DFT results

At the r2SCAN level, V_O + F near the HfO2/GaN(0001) interface (interface 1 between GaN (Ga face, (0001)) and amorphous HfO2, 0.8 Å into the HfO2) (remark: one site in one model; includes a wider rearrangement of the stack; not checked against measurements) shows an E_bind(F) referenced to F interstitial 4.2 Å deep in a-HfO2, EF = EC of GaN, positive for binding of 0.84 eV.